DFT results

an isolated pair of neutral Al and In atoms, lowest electronic state found, head-on collision, by centre-of-mass energy / scalar-relativistic MP2 (remark: not checked against measurements) / r_min at 1000 eV: 0.532 Å / r_min at 3000 eV: 0.360 Å
B4C (Cm, No. 8), arsenic interstitial (As_i) / DD-RSH-CAM / shortest As–B bond length, q = -1: 1.88 Å / shortest As–B bond length, q = -3: 1.91 Å
gaseous GaCl2(OCH2CF3), name: dichloro(2,2,2-trifluoroethoxo)gallium / binary-encounter-Bethe (BEB) theory on Hartree-Fock orbitals with an ωB97M-V threshold (remark: not checked against measurements) / σ_max (total electron-impact ionization): 15.3 Å² / electron ionization (EI) cross-section peak energy: 94 eV
solution-phase reaction Cl2 + Ga(OH)2(AsH2)(H2O) → AsH2Cl + GaCl(OH)2(H2O) (solvent: water), non-ionized species at 1 mol·L⁻¹ in pure water, solvent not modeled explicitly / DLPNO-CCSD(T)/CBS//B3LYP-D4 plus ωB97M-V/SMD solvation (remark: checked against only a few measurements) / G(products) − G(reactants) at 25 °C: -276.3 kJ/mol
baddeleyite-type HfO2, tin interstitial migration, path: the lowest for long-range travel along one line, charge 0 / r²SCAN (remark: not checked against measurements) / lowest principal value of the migration dipole tensor, P_saddle − ⟨P_ground⟩ with the ground state averaged over its orientations (positive when it dilates the lattice): 3.7 eV / middle principal value of the elastic dipole difference between the transition state and the orientational average of the ground state, positive for expansion: 12.3 eV / ΔP_max, largest principal elastic dipole of the transition state after subtracting the orientation-averaged ground-state dipole (positive for dilatation of the crystal): 20.0 eV
gas-phase reaction SiF3(NC4H8) → SiF3 + NC4H8, NC4H8: pyrrolidino / PBE0-D3(BJ) (remark: not checked against measurements) / bond dissociation enthalpy, ΔH_298: 414.0 kJ/mol / reaction entropy change at 298 K, 1 bar: 174 J/(mol K)
α-AlF3 (01-12) surface with one additional AlF3 unit on it, ligand transfer F* + Sn(acac)2 → acac* + SnF(acac), which hands acac to the added Al atom (originally bonded to 5 F), cell area 1.92 nm² / r²SCAN+rVV10 (remark: the product has a lower form) / zero-point contribution to the reaction energy with reactants and products both at infinite separation: 0.01 eV
cubic Y2O3, yttrium-site vacancy (VY), charge state +2, total spin 3/2, Y site with CN = 6 (avg. Y–O 2.28 Å), point group ≈ C2 / r²SCAN on HSE06 geometries (remark: the state is in doubt; the ground state is unsure) / summed spin population Σρ(O): 3.05 electrons / summed spin population Σρ(Y): -0.05 electrons
gas-phase reaction HfCl3(NHtBu) → HfCl3(NH2) + Me2C=CH2 / CCSD(T)//PBE0-D3(BJ) (remark: not checked against measurements) / single-step enthalpy barrier at 298 K: 274.3 kJ/mol
the gas-phase reaction WCl5(OiPr) → WCl5 + OiPr / ωB97M(2)//PBE0-D3(BJ) (remark: not checked against measurements; spin-orbit coupling is treated only roughly) / bond dissociation enthalpy, ΔH_298: 294.3 kJ/mol
CH3CHCH2 adsorbed on the Si-precovered (15.4 nm⁻²), Co/Si-terminated (100) surface of CoSi, A = 1.17 nm² / RPBE//rev-vdW-DF2 (remark: the same calculation in rev-vdW-DF2 missed its lab check on clean surfaces; the surface itself rearranges) / adsorption energy E_ads (negative = bound): -0.95 eV / shift in adsorption energy vs. the clean surface (positive if weaker): -0.47 eV
gas-phase dissociative ionization e⁻ + GaCl2(NMe3) → GaCl2⁺ + NMe3 + 2 e⁻ / ωB97M-V//ωB97X-D3(BJ) (remark: not checked against measurements) / E_th (thermochemical, 0 K): 9.33 eV
bare Cu(111) slab, one impact of a neutral 25 eV Ne atom, normally incident on a substrate at 0 K, aimed 0.1 Å off the outermost copper atom, along a line 0.10 Å from top-layer copper and 1.36 Å from copper 2.1 Å beneath the top, when the projectile experiences its largest force / r²SCAN+rVV10 on r²SCAN geometries (remark: not checked against measurements; the pseudopotentials make the closest collision's repulsion too low; one trajectory, not a mean) / potential energy referenced to the undisturbed surface and a distant projectile: 19.11 eV
a-In–Ga–Zn–O with cation ratio In:Ga:Zn = 5:1:3, O atom (bonded to 3 In and 1 Zn; 2.96 Å from the defect) at interstitial H (charge -1; as H on metal; nearest metals Zn at 1.7 Å, In at 1.9 Å, In at 2.9 Å, Zn at 3.1 Å and In at 3.5 Å) / r²SCAN (remark: not checked against measurements; a learned potential made the glass; usually not the lowest form at this charge; includes a lasting rearrangement of the glass; without the cell's charged background, about 0.2 eV higher per unit of positive charge; with the core hole its sign may differ) / O 1s binding energy shift in the initial-state approximation, relative to the O mean in the pristine film: -0.04 eV / initial-state contribution to the O 1s binding energy shift, referenced to the same atom with no defect present: 0.09 eV
Mg substituting for one Si atom at a depth of 6.1 Å in Si-terminated CoSi2(111) / BEEF-vdW on rescaled rev-vdW-DF2 geometries (remark: the same calculation in rev-vdW-DF2 missed its lab check on pure metals; the thin clean slab is slightly more stable with its upper planes slid) / ΔE_sub (Mg from Mg(s), Si to Si(s)): 1.21 eV
bare Ru(0001), C atom (in C5H7O2; bonded to O and 2 C, and to Ru of the surface) of the adsorbed product of the step Cu(acac)2 → Cu(acac)* + acac*, coverage 0.99 per nm² / r²SCAN ΔSCF on r²SCAN+rVV10 geometries (remark: its lab check passed, but had no case like this; the product may have lower forms) / C 1s core-level binding energy relative to E_F (calibrated against one experimental peak): 285.96 eV
gaseous WCl3(OH), name: trichloro(hydroxo)tungsten / ωB97M-V//ωB97X-D3(BJ) (remark: the singlet is spin-contaminated, so the true gap is probably about twice this) / singlet energy relative to the triplet (without ZPE): 0.31 eV
a-InGaZnO4 (low density, 4.75 g/cc), Zn atom (neighbours O at 1.91, 1.91 and 2.08 Å; H at 1.68 Å; nearest metal Ga at 3.12 Å; 1.68 Å from the defect) at interstitial H (charge -1; as H on metal; nearest metals Zn at 1.7 Å, In at 1.9 Å, In at 3.4 Å, Zn at 3.5 Å and Ga at 3.5 Å) / LAK ΔSCF on r²SCAN geometries (remark: not checked against measurements; a learned potential made the glass; usually not the lowest form at this charge; includes a lasting rearrangement of the glass; without the cell's charged background, about 0.2 eV higher per unit of positive charge) / Zn 2p XPS binding energy shift vs. the mean over Zn atoms in the defect-free film: -0.67 eV
polar orthorhombic (Pca21) Hf0.25Zr0.75O2 with Ce on 3.12% of the cation sites, stress-free, one quasi-random Zr24Hf7CeO64 cell / r²SCAN+rVV10 / effective coordination number of oxygen: 3.4 / d_mean(O), bond length: 2.146 Å
metal-ferroelectric-metal stack of (001)-oriented P4mm BaTiO3 and Ag(001) electrodes at zero bias, 16 cation planes thick, ending in TiO2 below and BaO above, fcc Ag strained to fit the film, abrupt single-domain model, polarized toward the top interface / TASK on r²SCAN+rVV10 geometries (remark: not checked against measurements; carriers spilled into the film in r2SCAN+rVV10, so barriers and fields reflect a pinned band edge, not the interface) / E_z in the film (+z along the out-of-plane polarization): 0.0 MV/cm
otherwise hydrogen-terminated 4H-SiC(0001) surface with steps one bilayer high, reaction C3H8(g) → CH(CH3)2* + H* (dissociative adsorption; CH(CH3)2 goes to the Si atom and H to the C atom) at an atom of a step's edge and a top atom bonded to it (bare C and bare Si), surface supercell of 2.62 nm² / ωB97M-V//r²SCAN+rVV10 (remark: not checked against measurements) / adsorption energy before reaction (negative if bound): -0.45 eV / overall reaction energy, from the separated reactants to the product: -2.87 eV
NiAs-type IrSn (P63/mmc) / RPBE + Boltzmann transport with electron-phonon scattering (remark: the same calculation in r2SCAN missed its lab check) / ρ_ph along the a axis at 295 K: 8.60 μΩ cm / ρ_ph along the c axis at 295 K: 18.6 μΩ cm / 295 K lattice-scattering resistivity ρ_ph (harmonic mean over the three principal axes): 10.5 μΩ cm / phonon-limited electron mean free path at 295 K, calculated as ρλ divided by the phonon-limited resistivity: 10.6 nm
the reaction IrCl3* + Al* → IrCl2* + AlCl* on Ir(111) / r²SCAN+rVV10//rev-vdW-DF2 (remark: the same calculation in rev-vdW-DF2 missed its lab check; a lower minimum lies just before the saddle; the top lies below the separated reactants or products) / E_act vs. separately adsorbed reactants: -0.38 eV
polar orthorhombic (Pca21) ZrO2 with Ti on 6.25% of the cation sites, (111) film at +3% biaxial strain, one quasi-random Zr30Ti2O64 cell, uniform polarization reversal with oxygen crossing the cation planes, through Pbcm / r²SCAN+rVV10 (remark: this method missed its lab check; the polar phase is strongly distorted; real films switch at far lower fields) / forward intrinsic coercive field (maximum-slope estimate from the switching path): 13.5 MV/cm / intrinsic switching field from the maximum slope of the energy path, backward: 14.5 MV/cm